Crystal	Symmetry	System	Functional	Result
MoPt<sub>2</sub>	Immm	uniaxially strained by -3% along [010]	r2SCAN meta-GGA	longest Mo–neighbour distance in the first coordination sphere 2.829 Å; mean transverse strain ε<sub>trans</sub> 1.193 %
MoC	Cmcm	at 4 GPa	r2SCAN meta-GGA	longest Mo–neighbour distance in the first coordination sphere 2.143 Å; dilatation ΔV/V -2.710 %
ordered Mo<sub>0.5</sub>W<sub>0.5</sub>Ge<sub>2</sub>	Cmmm	at a pressure of 9 GPa	r2SCAN meta-GGA	longest Mo–neighbour distance in the first coordination sphere 2.719 Å; dilatation ΔV/V -4.340 %
ordered Mo<sub>0.75</sub>W<sub>0.25</sub>O<sub>3</sub>	Cm	at a pressure of 6 GPa	r2SCAN meta-GGA	longest Mo–neighbour distance in the first coordination sphere 1.784 Å; dilatation ΔV/V -4.030 %
LaMoN3	Pmc21	-1.6% uniaxial strain along [010]	r2SCAN meta-GGA	longest Mo–neighbour distance in the first coordination sphere 2.019 Å
molybdenum diphosphide (MoP<sub>2</sub>)	Cmc2<sub>1</sub>	uniaxially strained by -1.5% along [100]	r2SCAN meta-GGA	longest Mo–neighbour distance in the first coordination sphere 2.510 Å; mean transverse strain ε<sub>trans</sub> 0.319 %
WMo3Te8	Imm2	-1.5% biaxial strain in the (010) plane	r²SCAN+rVV10	longest Mo–neighbour distance in the first coordination sphere 2.713 Å; out-of-plane strain ε<sub>⊥</sub> for the (010) orientation 0.872 %